According to DFT (PBEsol), YScIn₂N₄ (space group R3̄m, #166) has a static k value of 43.6.
At the LDA+U level, BaMn₂P₂ (space group P3̄m1, #164) shows a net magnetic moment μ of 0.63 μB/atom.
According to DFT (PBEsol), ordered PbHg₂Se₁.₅S₁.₅ (space group P1, #1) (biaxially strained by +3% in the (001) plane, cell otherwise fixed) (remark: without LO-TO splitting) has a maximum zone-center phonon frequency (no LO-TO splitting) of 252 cm^-1.
According to r2SCAN+D3(BJ), GeSbS3 (space group R-3) (remark: without LO-TO splitting) has a maximum zone-center phonon frequency (no LO-TO splitting) of 385 cm^-1.
According to MACE-MPA-0 (machine-learned potential), rutile titania (space group P4₂/mnm, #136) (remark: without LO-TO splitting) has a maximum zone-center phonon frequency (no LO-TO splitting) of 761 cm^-1. Measurements on TiO2 (P42/mnm) find a highest zone-centre phonon of 826 cm⁻¹ (rutile, Raman-active B2g mode).
At the DFT (LDA) level, YSc₂GaN₄ (space group Pm, #6) (remark: doubtful) shows a conduction-band effective mass of 0.75 m₀.
At the vdW-DF2 level, nickel trialuminide (NiAl₃) (space group C2/m, #12) (uniaxial [100] strain of +2%) (remark: doubtful: it relaxed to a cell whose proportions differ from the given one's by over 8%) shows a min. optical phonon freq. at Γ (imag. as negative) of 110.9 cm^-1.
At the DFT (PBEsol) level, CaLaSe₂ (space group P4/mmm, #123) (remark: without LO-TO splitting) shows a maximum zone-center phonon frequency (no LO-TO splitting) of 195 cm^-1.
According to DFT (r2SCAN), Mg₆SSe₅ (space group C2/m, #12) has a direction-averaged hole mass mh (harmonic mean) of 0.425 m₀.
At the optB88-vdW level, BaCuP (space group P6₃/mmc, #194) shows a min. optical phonon freq. at Γ (imag. as negative) of 73.75 cm^-1.
According to DFT (r2SCAN), ordered Sn₀.₈Ge₀.₂S (space group R3̄m, #166) has a Hill shear modulus of 35.98 GPa, a VRH-averaged elastic modulus E of 89.99 GPa, a single-crystal elastic constant C11 of 104.5 GPa, a single-crystal elastic constant C12 of 29.40 GPa, a single-crystal elastic constant C13 of 45.17 GPa and a single-crystal elastic constant C33 of 92.56 GPa.
According to DFT (PBEsol), AlGaTe5 (space group I-4) has a direction-averaged hole mass mh (harmonic mean) of 0.381 m₀, a Hill shear modulus of 19.66 GPa, a VRH-averaged elastic modulus E of 45.67 GPa, a highest zone-center phonon frequency of the computed cell of 314.6 cm^-1, a mixing enthalpy with respect to I4/m Ga₂Te₅ and I4/m Al₂Te₅ of 0.958 meV per atom and a Voigt-Reuss-Hill Poisson ratio ν_VRH of 0.161.
According to DFT (r2SCAN), CaVZnF6 (space group P312) (+3.6% biaxial strain in the (0001) plane) has a maximum local spin moment of 2.438 μ_B, a strain energy Es of 9.930 meV per atom and a ⟨σ∥⟩ (tension positive) of 3.423 GPa.
At the DFT (r2SCAN) level, ordered Cd₀.₂₅Zn₀.₇₅O (space group Amm2, #38) shows a conduction-band effective mass of 0.16 m₀.
At the DFT (PBEsol) level, TlSbF₄ (space group C2, #5) ((001)-plane biaxial strain: +1%) (remark: doubtful: it relaxed to a cell whose proportions differ from the given one's by over 8%) shows a computed minimum direct band gap of 4.039 eV.
According to DFT (PBEsol), Sc2PS (space group C2/m) has an electronic DOS in a window of about ±0.4 eV centered on the Fermi energy of 0.369 states/eV per atom and a highest zone-center phonon frequency of the computed cell of 361.8 cm^-1.
According to DFT (LDA), GaAlNP (space group P3m1, #156) has a min. optical phonon freq. at Γ (imag. as negative) of 111.3 cm^-1.
According to DFT (PBEsol), ordered Hg₀.₇₅Zn₀.₂₅Se (space group R3m, #160) ((112̄0)-plane biaxial strain: -1%) has a strain energy Es of 1.343 meV per atom and a ⟨σ∥⟩ (tension positive) of -0.803 GPa.
At the rMS-RPBEl level, Mg₂Y₃Sc (space group P4/mmm, #123) shows an electronic DOS in a window of about ±0.2 eV centered on the Fermi energy of 1.412 states/eV per atom.
At the DFT (PBEsol) level, LaAuSe₂ (space group Pnnm, #58) ((010)-plane biaxial strain: -4.5%) shows a min. optical phonon freq. at Γ (imag. as negative) of -28.51 cm^-1.
According to DFT (r2SCAN), AGS (AgGaS₂) (space group Cc, #9) has a Hill shear modulus of 20.11 GPa, a VRH-averaged elastic modulus E of 54.96 GPa, a Voigt-Reuss-Hill Poisson ratio ν_VRH of 0.367, a longitudinal sound velocity vl (polycrystalline) of 4.526 km/s, a transverse wave speed cT in a polycrystalline solid of 2.076 km/s and a θD^el of 250.4 K. Measurements on AgGaS2 (I-42d) find a shear modulus of 19 GPa, a Young's modulus of 52 GPa, a Poisson's ratio of 0.37 and a Debye temperature of 255 K (T -> 0 K).
At the DFT (PBEsol) level, PbSi₂ (space group P2/m, #10) (in the SnSi₂ lattice) shows an electronic DOS in a window of about ±0.4 eV centered on the Fermi energy of 0.197 states/eV per atom.
At the PET-OMAD-S (machine-learned potential) level, HgCd₂S₂Se (space group R3m, #160) shows a Hill shear modulus of 15.34 GPa, a VRH-averaged elastic modulus E of 42.16 GPa, a single-crystal elastic constant C11 of 77.49 GPa, a single-crystal elastic constant C12 of 47.35 GPa, a single-crystal elastic constant C13 of 41.46 GPa and a single-crystal elastic constant C33 of 88.00 GPa.
According to DFT (PBEsol), Al₃SeS (space group P2/m, #10) has an enthalpy of formation of -0.38 eV/atom.